* (0001) face of wurtzite-structure ZnO after hydroxylation, carrying 5.6 OH bridges per nm², C atom (in C3H9O3Sn; bonded to 3 H and O; one of 3 alike) of the adsorbed product of the step O-H* + Sn(OMe)4 → O-Sn(OMe)3* + MeOH, coverage 0.92 per nm²: r²SCAN on r²SCAN+rVV10 geometries (remark: the slab has an unscreened polarization field; the product may have lower forms) Q_Bader of C (ground state) 0.61 e, Bader charge of C with the core hole (hole charge included) -0.55 e, gain in QTAIM electron population of the adsorbate due to the core hole (exaggerates the charge transfer) 0.15, CLS_max − CLS_min for C 1s over like atoms (initial state) 0.44 eV
* bare GaN(10-10), C atom (bonded to O and 2 C) of intact adsorbed acetylacetone (enol), coverage 1.01 per nm²: r²SCAN on r²SCAN+rVV10 geometries (remark: at best metastable, as a reacted form is lower; less sure, as electrons probably drifted into a level that the hole pulls down) Bader charge of C with the core hole (hole charge included) -0.34 e, gain in QTAIM electron population of the adsorbate due to the core hole (exaggerates the charge transfer) 0.38